Simulation summary

| formula | space group | system | theory | remark | result |
|---|---|---|---|---|---|
| α-cristobalite SiO2(101) with 4.9 single silanols per nm² | - | N atom (in a molecule with no bond to the surface; bonded to N and C; accepting an H bond from O) of intact adsorbed benzotriazole, coverage 0.61 per nm² | HSE06 ΔSCF on r²SCAN+rVV10 geometries | not checked against measurements | core-level N 1s binding-energy shift (relative to N bonded to N and C in gaseous benzotriazole) 0.28 eV |
| beta-trisilicon tetranitride | P6₃/m, hexagonal | As substituting for N (AsN), charge 0, on the N site with 3 Si at 1.73 to 1.74 Å, atom: N with 3 Si at 1.75 to 1.76 Å, 4.8 Å from the defect | PBEsol ΔSCF on r²SCAN geometries | such values missed their lab check | N 1s binding energy shift with respect to the corresponding site in the pristine bulk 0.24 eV; N 1s binding energy minus its site-averaged value in the defect-free lattice 0.33 eV |